Computed values

HSE06 on r2SCAN geometries predicts that a Zn atom (neighbours O at 1.99, 1.99, 2.01 and 2.48 Å; H at 1.71 Å; nearest metal Ga at 2.82 Å; 1.71 Å from the defect) at interstitial H (charge -1; as H on metal; nearest metals Zn at 1.7 Å, Ga at 1.7 Å, Zn at 2.5 Å, Ga at 2.9 Å and Ga at 3.1 Å) in amorphous gallium zinc oxide with an atomic Ga:Zn ratio of 5:1 (remark: such values missed their lab check; a learned potential made the glass; usually not the lowest form at this charge) has a quadrupole coupling C_Q of ⁶⁷Zn of 19.3 MHz and a field-gradient asymmetry η of 0.54.
r2SCAN with semicore states gives a Zn atom (bonded to 4 O at 1.87 to 2.06 Å) in amorphous gallium zinc oxide with an atomic Ga:Zn ratio of 1:2 (quenched, defect-free, sample ID 4) (remark: such values missed their lab check; a learned potential made the glass) a quadrupole coupling C_Q of ⁶⁷Zn of -24.1 MHz.
LAK on r2SCAN geometries gives a Zn atom (bonded to 3 O and 1 H; to 4 O without the defect; 1.71 Å from the defect) at an O vacancy holding one H (charge +1; as H on metal; the missing O was bonded to 1 In and 2 Zn; nearest metals Zn at 1.8 Å, Zn at 1.9 Å, In at 2.4 Å, In at 3.4 Å and Zn at 3.5 Å) in amorphous indium zinc oxide with an atomic In:Zn ratio of 1:1 (remark: such values missed their lab check; a learned potential made the glass) a quadrupole coupling C_Q of ⁶⁷Zn of -16.7 MHz.
r2SCAN with semicore states gives a Zn atom (bonded to 4 O at 1.85 to 2.08 Å) in amorphous InGaZnO_x (In/Ga/Zn molar ratio 2/1/2) (quenched, defect-free, sample ID 5) (remark: such values missed their lab check; a learned potential made the glass) a quadrupole coupling C_Q of ⁶⁷Zn of -30.3 MHz.
r2SCAN with semicore states predicts that a Zn atom (bonded to 4 O at 1.87 to 2.17 Å) in amorphous Ga-Zn oxide (Ga:Zn = 1:5) (defect-free, quenched sample 6) (remark: such values missed their lab check; a learned potential made the glass) has a quadrupole coupling C_Q of ⁶⁷Zn of 36.7 MHz.
LAK on r2SCAN geometries gives a Zn atom (with a share of the trapped electrons; neighbours O at 1.89, 2.04 and 2.14 Å; nearest metal Zn at 2.39 Å; 3.36 Å from the defect) at interstitial H (charge -1; as a hydroxyl; nearest metals Zn at 2.2 Å, Zn at 2.4 Å, Ga at 2.4 Å, Zn at 2.7 Å and Zn at 2.8 Å) in amorphous InGaZnO_x (In/Ga/Zn molar ratio 1/3/6) (remark: such values missed their lab check; a learned potential made the glass; metals trap two of the electrons, and in HSE06 such forms are almost never as stable as charge +1; includes a lasting rearrangement of the glass; the sign means little, as η is near 1) a quadrupole coupling C_Q of ⁶⁷Zn of -23.8 MHz and a field-gradient asymmetry η of 0.93.
HSE06 on r2SCAN geometries predicts that a Zn atom (bonded to 4 O; 2.73 Å from the defect) at interstitial H (charge -1; as a hydroxyl; nearest metals Ga at 2.4 Å, Zn at 2.5 Å, Zn at 2.7 Å, Ga at 3.2 Å and Ga at 3.2 Å) in amorphous gallium zinc oxide with an atomic Ga:Zn ratio of 2:1 (remark: such values missed their lab check; a learned potential made the glass; metals trap two of the electrons) has a quadrupole coupling C_Q of ⁶⁷Zn of 7.9 MHz.
HSE06 on r2SCAN geometries gives a Zn atom (bonded to 3 O and 1 H; to 4 O without the defect; 1.82 Å from the defect) at interstitial H (charge -1; as H on metal; nearest metals In at 1.7 Å, Zn at 1.8 Å, In at 2.1 Å, In at 3.3 Å and In at 3.4 Å) in amorphous indium zinc oxide with an atomic In:Zn ratio of 2:1 (remark: such values missed their lab check; a learned potential made the glass; usually not the lowest form at this charge) a quadrupole coupling C_Q of ⁶⁷Zn of 52.6 MHz.
r2SCAN gives a Zn atom (bonded to 4 O; 2.85 Å from the defect) at an O vacancy (charge 0; the missing O was bonded to 1 In and 2 Zn; nearest metals Zn at 1.6 Å, Zn at 1.7 Å, In at 1.8 Å, Zn at 2.8 Å and In at 3.0 Å) in amorphous In-Ga-Zn oxide (In:Ga:Zn = 1:1:4) (remark: such values missed their lab check; a learned potential made the glass) a quadrupole coupling C_Q of ⁶⁷Zn of -15.2 MHz and a field-gradient asymmetry η of 0.60.
r2SCAN gives a Zn atom (bonded to 4 O; 2.65 Å from the defect) at interstitial H (charge -1; as a hydroxyl; nearest metals Zn at 2.7 Å, In at 2.7 Å, Zn at 2.8 Å, Zn at 3.1 Å and Zn at 3.1 Å) in amorphous In-Zn oxide (In:Zn = 1:2) (remark: such values missed their lab check; a learned potential made the glass; it may ionize in a larger cell; metals trap two of the electrons, and in HSE06 such forms are almost never as stable as charge +1; includes a lasting rearrangement of the glass; the sign means little, as η is near 1) a quadrupole coupling C_Q of ⁶⁷Zn of 22.4 MHz and a field-gradient asymmetry η of 0.91.
r2SCAN predicts that a Zn atom (bonded to 4 O; 3.99 Å from the defect) at interstitial H (charge -1; as a hydroxyl; nearest metals Zn at 2.2 Å, Zn at 2.3 Å, Zn at 2.4 Å, Zn at 2.4 Å and Zn at 2.5 Å) in amorphous indium zinc oxide with an atomic In:Zn ratio of 1:5 (remark: such values missed their lab check; a learned potential made the glass; metals trap two of the electrons, and in HSE06 such forms are almost never as stable as charge +1; includes a lasting rearrangement of the glass) has a quadrupole coupling C_Q of ⁶⁷Zn of 29.1 MHz and a field-gradient asymmetry η of 0.74.
HSE06 on r2SCAN geometries predicts that a Zn atom (bonded to 4 O; 3.58 Å from the defect) at interstitial H (charge -1; as a hydroxyl; nearest metals Zn at 2.4 Å, Zn at 2.5 Å, Ga at 2.6 Å, Ga at 2.7 Å and Zn at 2.7 Å) in amorphous gallium zinc oxide with an atomic Ga:Zn ratio of 1:1 (remark: such values missed their lab check; a learned potential made the glass; metals trap two of the electrons; includes a lasting rearrangement of the glass) has a quadrupole coupling C_Q of ⁶⁷Zn of 26.9 MHz.
LAK on r2SCAN geometries gives a Zn atom (bonded to 4 O; 2.73 Å from the defect) at an O vacancy holding two H (charge 0; as two H on metals; the missing O was bonded to 4 Zn; nearest metals Zn at 1.7 Å, Zn at 2.0 Å, Zn at 2.5 Å, Zn at 3.1 Å and Zn at 3.4 Å) in amorphous indium zinc oxide with an atomic In:Zn ratio of 1:3 (remark: such values missed their lab check; a learned potential made the glass; includes a lasting rearrangement of the glass) a quadrupole coupling C_Q of ⁶⁷Zn of -19.3 MHz.
HSE06 on r2SCAN geometries predicts that a Zn atom (bonded to 4 O; 3.07 Å from the defect) at an O vacancy holding one H (charge -1; as H on metal; the missing O was bonded to 3 In; nearest metals In at 1.7 Å, In at 1.7 Å, In at 2.2 Å, Zn at 3.1 Å and Zn at 3.3 Å) in low-density amorphous InGaZnO4 (4.75 g/cm³) (remark: such values missed their lab check; a learned potential made the glass; it may ionize in a larger cell; metals trap two of the electrons, and in HSE06 such forms are almost never as stable as charge +1) has a quadrupole coupling C_Q of ⁶⁷Zn of 10.9 MHz.
LAK on r2SCAN geometries gives a Zn atom (bonded to 4 O at 1.90 to 2.12 Å) in amorphous InGaZnO_x (In/Ga/Zn molar ratio 3/2/1) (quenched, defect-free, sample ID 4) (remark: such values missed their lab check; a learned potential made the glass) a quadrupole coupling C_Q of ⁶⁷Zn of 26.9 MHz.
r2SCAN with semicore states predicts that a Zn atom (bonded to 4 O at 1.88 to 2.03 Å) in amorphous InGaZnO_x (In/Ga/Zn molar ratio 5/1/6) (quenched, defect-free, sample ID 6) (remark: such values missed their lab check; a learned potential made the glass) has a quadrupole coupling C_Q of ⁶⁷Zn of -22.8 MHz.
r2SCAN predicts that a Zn atom (bonded to 4 O; 3.62 Å from the defect) at interstitial H (charge +1; as a hydroxyl; nearest metals Zn at 2.6 Å, Ga at 2.8 Å, In at 2.8 Å, In at 2.8 Å and Ga at 2.9 Å) in amorphous InGaZnO_x (In/Ga/Zn molar ratio 2/1/3) (remark: such values missed their lab check; a learned potential made the glass; includes a lasting rearrangement of the glass) has a quadrupole coupling C_Q of ⁶⁷Zn of -28.4 MHz and a field-gradient asymmetry η of 0.79.
r2SCAN gives a Zn atom (bonded to 4 O; 2.72 Å from the defect) at an O vacancy (charge +2; the missing O was bonded to 2 In and 2 Zn; nearest metals Zn at 2.3 Å, In at 2.4 Å, In at 2.4 Å, Zn at 2.7 Å and In at 3.8 Å) in amorphous indium zinc oxide with an atomic In:Zn ratio of 5:1 (remark: such values missed their lab check; a learned potential made the glass; the sign means little, as η is near 1) a quadrupole coupling C_Q of ⁶⁷Zn of 31.1 MHz and a field-gradient asymmetry η of 0.97.
r2SCAN gives a Zn atom (bonded to 5 O; 2.77 Å from the defect) at interstitial H (charge -1; as a hydroxyl; nearest metals Zn at 2.5 Å, Ga at 2.5 Å, Zn at 2.6 Å, Ga at 2.7 Å and Zn at 2.8 Å) in amorphous InGaZnO_x (In/Ga/Zn molar ratio 1/1/2) (remark: such values missed their lab check; a learned potential made the glass; metals trap two of the electrons, and in HSE06 such forms are almost never as stable as charge +1; includes a lasting rearrangement of the glass) a quadrupole coupling C_Q of ⁶⁷Zn of 22.1 MHz and a field-gradient asymmetry η of 0.64.